Calculated properties

Crystal & Symmetry & System & Functional & Remark & Result \\
\hline
one extra Ir atom in organosilicate glass (SiCOH) with a 1:1 methyl:Si ratio & - & averaged over the lowest-energy site in each cell & HSE06 on r2SCAN geometries & not checked against measurements; the glass is a bond-switching model & (+2/+1) thermodynamic transition level above the valence band edge 0.23 eV; (+1/0) thermodynamic transition level above the valence band edge 3.02 eV; (0/-1) thermodynamic transition level above the valence band edge 4.31 eV \\
interstitial O at the Σ5 (310)[001] symmetric tilt grain boundary in diamond-cubic Si & - & most stable site, charge 0, one solute atom per 0.94 nm² & DFT (r2SCAN) & - & smallest O-Si spacing around the O solute 1.63 Å; O solute Voronoi volume 18.9 Å^3 \\
amorphous indium gallium oxide with an atomic In:Ga ratio of 1:2 & - & O atom (bonded to 1 In and 2 Ga; 1.80 Å from the defect) at interstitial H (charge +1; as a hydroxyl; nearest metals Ga at 2.6 Å, Ga at 2.6 Å, Ga at 2.7 Å, Ga at 3.1 Å and In at 3.3 Å) & LAK on r2SCAN geometries & such values missed their lab check; a learned potential made the glass; includes a lasting rearrangement of the glass & oxygen-17 quadrupolar coupling C_Q -3.79 MHz \\
hydrogen transfer from adsorbed SiH3N(C(CH3)(NCH3))(CH3) to the Co/Si-terminated CoSi2(110) surface leaving adsorbed SiH2N(C(CH3)(NCH3))(CH3) & - & - & optB88-vdW//rev-vdW-DF2 & not checked against measurements & reaction energy relative to isolated adsorbed species, without coadsorbate interactions -1.30 eV \\
reaction Cu(hfac)(vtms)* + H* → Cu(vtms)* + Hhfac* on Cu(111) & - & Hhfac: hexafluoroacetylacetone (enol), hfac: hexafluoroacetylacetonate, vtms: vinyltrimethylsilane, SiC5H12 & RPBE//rev-vdW-DF2 & this method puts whole depositions too far uphill & reaction energy relative to isolated adsorbed species, without coadsorbate interactions -0.31 eV \\
amorphous indium zinc oxide with an atomic In:Zn ratio of 1:5 & - & In atom (bonded to 5 O at 2.06 to 2.37 Å), defect-free quenched configuration #4 & DFT (r2SCAN) & such values missed their lab check, which had only other elements; a learned potential made the glass & C_Q(¹¹⁵In) -257 MHz; asymmetry parameter η of the electric field gradient tensor 0.17 \\
reaction TaH2(NH2)Cp2* → TaH2Cp2* + NH2* on N-terminated ε-TaN(10-11) & - & - & optB88-vdW//rev-vdW-DF2 & the same calculation in rev-vdW-DF2 missed its lab check; the barrier may be too low, as DFT didn't follow the whole path & activation energy from the adsorbed reactant 1.08 eV \\
intermediate in the gas-phase exchange of ligands between W(CH3)3Br2 and Al(CH3)3 to give W(CH3)4Br and Al(CH3)2Br & - & doublet, old and new bonds simultaneously present & r2SCAN-D4//ωB97X-D3(BJ) (ωB97X-V for some structures) & not checked against measurements; strong spin-orbit coupling is left out & ΔH(298 K) relative to separated reactants -27.0 kJ mol⁻¹ \\
diamond-structure Si (Fd-3m) in which O replaces 1.56% of the atoms (N_O = 7.7×10²⁰ cm⁻³) & - & non-SOC calculation, ordered array of charge-neutral dopants, local symmetry C_2v, undoped lattice constants from r2SCAN & LAK on r2SCAN geometries & not checked against measurements & valence-band shift ΔE_v relative to the undoped crystal, aligned at the host cores -0.075 eV; fraction of spectral weight preserved at the valence band edge 83 %; O-projected weight of the valence-band edge 1.3 %; change in CBM energy due to doping, with the host atom cores as reference 0.007 eV; fraction of spectral weight preserved at the conduction band edge 78 %; O share of the CB edge 1.3 % \\
bare Al(111) & - & band of the C-C stretch of CH bonded to two C and Ru (mixed with the bend of CH bonded to two C and Ru; the higher in wavenumber of 2 such; 2 modes per cell) at the reacting site after the step RuCp2 → Ru(C5H5)* + C5H5*, 1.1 nm² cell & rev-vdW-DF2 & such values missed their lab check in r2SCAN+rVV10; the product may have lower forms & intensity-weighted mean harmonic frequency 1333 cm^-1 \\
amorphous Y2O3 network & - & reaction Y-O + HBr → Y-Br + H-O of one molecule with one Y-O bond, single representative site, r(Y–O) = 2.21 Å, 6 O on the attacked Y, 4 Y on the leaving O, angles to the bond 100°/104°/123° & rev-vdW-DF2 on r2SCAN+rVV10 geometries & the same calculation in r2SCAN+rVV10 missed its lab check on reaction energies; a learned potential made the glass; other bonds change too; the search is unsure in glasses with a metal; the molecule falls apart with no barrier; the attacked bond doesn't fully break & reaction energy ΔE referenced to the isolated molecule and the bare glass, negative if favorable -0.03 eV \\
a free-standing (101) film of 8 cation layers cut from polar orthorhombic (Pca21) HfO2 & - & polar axis c, with 1 × (O replaced by 2 F) on each face per 36 Å² cell & r2SCAN+rVV10 & not checked against measurements; the bare film is only metastable; it may have no barrier to the lower form; only metastable & ionisation energy minus that of the adsorbate-free film (taken from the bulk valence band edge, mean of both sides) 1.84 eV \\
reaction MoCp2Cl2* + O* → Mo(cyclo[CCHCHCHCH])CpCl2* + OH* on Mo(110) precovered with 9.1 O per nm² & - & in-plane cell area 1.75 nm² & harmonic transition-state theory on optB88-vdW//rev-vdW-DF2 & the same calculation in rev-vdW-DF2 missed its lab check on clean surfaces' barriers; the barrier may be far too high, as the path may not begin at the reactant's lowest pose; may be too fast, as any rise to the separated fragments isn't counted & log10(k_f/s⁻¹) at 200 °C, per site at unit coverages -4.0; log10(k_f/s⁻¹) at 300 °C, per site at unit coverages -1.0; log10(k_f/s⁻¹) at 400 °C, per site at unit coverages 1.2 \\
an adatom of Li on free-standing monolayer 2H-MoTe2 & - & - & dielectric-dependent range-separated hybrid r2SCAN & the defect holds the carrier little better than the perfect sheet does; a charge is only barely stable; such values missed their lab check & (0/-1) thermodynamic transition level below the conduction band edge 0.10 eV \\
4H-silicon carbide & - & Mg at the Si position complexed with P at the C position (MgSi–PC), ground-state structure at each charge state q & hybrid DFT (HSE06) & not checked against measurements & ΔE^f (q = 0, hydrostatic, ΔV/V_0 = -1.5%) 384 meV; ΔE^f (q = 0, hydrostatic, ΔV/V_0 = +1.5%) -378 meV; formation energy at -2% (001) biaxial strain relative to the unstrained crystal, q = 0 1079 meV; formation energy at +2% (001) biaxial strain relative to the unstrained crystal, q = 0 -1081 meV; E_form(ε = -1%) − E_form(ε = 0), uniaxial σ ∥ [100], q = 0, lowest-energy orientation 192 meV; E_form(ε = +1%) − E_form(ε = 0), uniaxial σ ∥ [100], q = 0, lowest-energy orientation -243 meV \\
amorphous Si3N4 with NH2 and NH surface densities of 4.3 and 4.3 nm⁻², respectively & - & C atom (in C5HF6O2, which has no bond to the surface; bonded to 3 F and C; one of 2 alike) of reacted hexafluoroacetylacetone (enol) (split into C5HF6O2 (with no bond to the surface) and H (on N)), θ = 0.86 nm⁻² & HSE06 ΔSCF on r2SCAN+rVV10 geometries & not checked against measurements; one small patch, and a learned potential made the glass; the surface is metastable, as it has a lower form; other products may be lower & carbon 1s core-level shift relative to C bonded to 3 F and C in hexafluoroacetylacetone vapour, averaged over 2 such atoms -2.83 eV \\
amorphous gallium zinc oxide with an atomic Ga:Zn ratio of 5:1 & - & O atom (bonded to 2 Ga and 1 Zn; 2.80 Å from the defect) at an O vacancy holding one H (charge +1; as H on metal; the missing O was bonded to 3 Ga; nearest metals Ga at 1.7 Å, Ga at 2.3 Å, Ga at 2.5 Å, Ga at 2.9 Å and Ga at 3.3 Å) & DFT (r2SCAN) & such values missed their lab check; a learned potential made the glass & oxygen-17 quadrupolar coupling C_Q 5.00 MHz; asymmetry parameter η of the electric field gradient tensor 0.70 \\
Ge(100)-(2×1), with one H on each dimer atom & - & Mo atom (in Cl2MoO2; bonded to 2 O and 2 Cl, and to Ge of the surface) of reacted MoO2Cl2 (inserted into a surface Ge-Ge bond), coverage 0.78 per nm² & r2SCAN+rVV10 & other products may be lower & shortest Mo-O bond distance 1.67 Å; length of the longest molybdenum–oxygen bond 1.81 Å; shortest Mo-Cl bond distance 2.31 Å; length of the longest molybdenum–chlorine bond 2.35 Å; adsorbate–surface Mo–Ge bond length 2.64 Å; z coordinate relative to the highest non-hydrogen atom of the slab without adsorbate 2.3 Å \\
pristine GaAs (110) facet & - & surface Ga atom (bonded to 3 As, and to C of the adsorbate; 0.5 Å below the adsorbate-free surface's top heavy atom) beside intact adsorbed CO, θ = 0.74 nm⁻² & r2SCAN ΔSCF on r2SCAN+rVV10 geometries & its lab check passed, but had no case like this & binding energy offset of the gallium 2p3/2 photoemission peak from the substrate's own peak 0.31 eV; Ga 2p3/2 CLS in the initial-state approximation, relative to the substrate peak 0.04 eV; relaxation contribution to the Ga 2p3/2 chemical shift with respect to the substrate peak 0.27 eV \\
AlHf & Cmcm & N at a vacancy of Al near Al on Hf's site & DFT (r2SCAN) & another form has nearly the same energy & distance of the N defect from the nearest ideal Al lattice position 2.05 Å \\
otherwise hydrogen-covered InN(0001) surface & - & reaction C2H5* → H* + C2H4(g) (β-hydride elimination; the group's β H atom goes to the In atom that bore the alkyl) at two neighbouring top atoms (In-C2H5 and In-H), H-covered to 0.75 monolayer, 1.30 nm² periodic surface cell & r2SCAN+rVV10 & - & H-In internuclear distance across the new bond in the optimized product structure 1.73 Å \\
HfSiO4 & I41/amd & Si on Hf's site next to a vacancy of Hf, charge -1, spin 1/2, about C1 symmetry, nucleus: Si with 4 O at 1.59 to 1.67 Å, part of the defect, 3.94 Å from the atom with the most spin & hybrid DFT (HSE06) & - & Voronoi spin population of the atom 0.000 electrons \\
gaseous AsMe2(SiMe3) & - & name: dimethyl(trimethylsilyl)arsine & ωB97X-D3(BJ) & - & net Hirshfeld charge on the As atom 0.04 e; q_Hirshfeld per Me ligand -0.04 e; Hirshfeld charge on the trimethylsilyl ligand 0.05 e \\
B-niobium(V) oxide & - & B at the O position (BO), 8f Wyckoff site, 2 Nb neighbours at a mean 1.94 Å, elemental reservoirs & rev-vdW-DF2 with HSE06 band edges & a lower state may be missing; an unsure finite-size correction; not checked against measurements & defect formation energy E^f for a mid-gap Fermi level -1.89 eV; most stable charge state with the Fermi level at midgap 5 e \\